Co segregated at the Σ5 (210)[001] symmetric tilt grain boundary in fcc Rh, Rh substitutional site, 2.8 Å off the boundary plane, 1 solute/0.81 nm² | r²SCAN (remark: this method missed its lab check) | ΔE$_{seg}$ (bulk Rh substitutional reference, negative = exothermic segregation) -0.06 eV